Formula, Space group, Case, Theory, Result
Cd2Mg2S3Se, "Pmm2, #25", pressurized to 3 GPa, PBEsol, "frequency of the lowest Γ-point optical mode (negative values denote imaginary frequencies) 39.42 1/cm; orientationally averaged electronic relative permittivity εr,∞ 5.292; direction-averaged n(0) 2.300"
Ba4Pt2ZnCuSb4, "Imm2, #44", uniaxial [001] strain of -1%, r2SCAN, frequency of the lowest Γ-point optical mode (negative values denote imaginary frequencies) 48.93 1/cm
Ga4NP2Sb, "P3m1, #156", "+2% strain along the [1-100] axis, no transverse cell relaxation", PBEsol, frequency of the lowest Γ-point optical mode (negative values denote imaginary frequencies) 43.04 1/cm
Mg2ZrO4, "Pbam, #55", -, PBEsol, "frequency of the lowest Γ-point optical mode (negative values denote imaginary frequencies) 66.90 1/cm; orientationally averaged electronic relative permittivity εr,∞ 3.863; direction-averaged n(0) 1.966"
Cs4TlBr5, "I4, #79", ε_biax = +0.5% in the (001) plane, r2SCAN, "frequency of the lowest Γ-point optical mode (negative values denote imaginary frequencies) 27.92 1/cm; orientationally averaged electronic relative permittivity εr,∞ 2.699; direction-averaged n(0) 1.643; linear birefringence (e-ray index minus o-ray index) -0.001"
Rb2Li4PSb, "Pmm2, #25", -, optPBE-vdW, frequency of the lowest Γ-point optical mode (negative values denote imaginary frequencies) 39.38 1/cm
BaAuIn3, I4mm, -2% biaxial strain in the (110) plane, PBEsol, frequency of the lowest Γ-point optical mode (negative values denote imaginary frequencies) 43.41 1/cm
RbBiCl3F, Cm, -, HSE06, frequency of the lowest Γ-point optical mode (negative values denote imaginary frequencies) 32.27 1/cm
VPd2Au, "P4/mmm, #123", "+1.5% strain along the [100] axis, no transverse cell relaxation", PBEsol, frequency of the lowest Γ-point optical mode (negative values denote imaginary frequencies) 74.88 1/cm
MgHf2O5, "Cmcm, #63", -, r2SCAN, frequency of the lowest Γ-point optical mode (negative values denote imaginary frequencies) 66.02 1/cm; average lattice thermal conductivity at 300 K 10.97 W m-1 K-1; Tr(κL)/3 at 300 K with zero isotopic mass variance 11.01 W m-1 K-1
Sn3O4, P21/c, -, LDA, frequency of the lowest Γ-point optical mode (negative values denote imaginary frequencies) 79.58 1/cm
La4CSeS2, "P2/m, #10", -, PET-MAD-S 1.6 (machine-learned potential), frequency of the lowest Γ-point optical mode (negative values denote imaginary frequencies) 65.75 1/cm
Cd4Hg2S4TeSe, P1, +4.5% biaxial strain in the (001) plane, r2SCAN, frequency of the lowest Γ-point optical mode (negative values denote imaginary frequencies) 20.46 1/cm
RbMgN3O6, "R3, #146", -, PBEsol, "frequency of the lowest Γ-point optical mode (negative values denote imaginary frequencies) 76.43 1/cm; orientationally averaged electronic relative permittivity εr,∞ 2.839; direction-averaged n(0) 1.685; linear birefringence (e-ray index minus o-ray index) -0.017"
Hg3SSe2, "P3m1, #156", pressurized to 2 GPa, r2SCAN, frequency of the lowest Γ-point optical mode (negative values denote imaginary frequencies) 13.06 1/cm
FePd3, "I4/mmm, #139", -, HISS, frequency of the lowest Γ-point optical mode (negative values denote imaginary frequencies) 141.7 1/cm
Ta2NbAl9, "Fmmm, #69", -, MACE-MPA-0 (machine-learned potential), frequency of the lowest Γ-point optical mode (negative values denote imaginary frequencies) 89.50 1/cm
Ca4La4IrRu, "I4/mmm, #139", -, PET-OMat-S (machine-learned potential), frequency of the lowest Γ-point optical mode (negative values denote imaginary frequencies) -33.53 1/cm
MgAuZn2Se4, I-42m, -, HSE06, frequency of the lowest Γ-point optical mode (negative values denote imaginary frequencies) 38.52 1/cm
PbV2O6, "C2/m, #12", -, PET-OMat-S (machine-learned potential), frequency of the lowest Γ-point optical mode (negative values denote imaginary frequencies) 66.85 1/cm
YFe2P2, "I4/mmm, #139", at the lattice parameters of YRu2P2, r2SCAN, frequency of the lowest Γ-point optical mode (negative values denote imaginary frequencies) 113.2 1/cm
BaFe2PAs, I4mm, -, r2SCAN, frequency of the lowest Γ-point optical mode (negative values denote imaginary frequencies) 95.58 1/cm
TaWRu, "Amm2, #38", -, PBEsol, frequency of the lowest Γ-point optical mode (negative values denote imaginary frequencies) 93.73 1/cm; λe-ph 1.087; conduction-electron mean free path at 300 K 2.328 nm
Mg2Zn5S7, "R3m, #160", -, HSE06, frequency of the lowest Γ-point optical mode (negative values denote imaginary frequencies) 32.43 1/cm